Simulation summary

PBEsol on r2SCAN+rVV10 geometries gives a polar o-phase (Pca21) HfO2 (111) film with 2 layers of metal ions and vacuum on both sides (polar c axis, in-plane lattice parameters relaxed, as-cut surface areas, clean surfaces, faces labeled by the as-cut polarization) (remark: not checked against measurements) an energy of the parent bulk crystal relative to the bulk monoclinic (P21/c) phase of 60.0 meV per cation.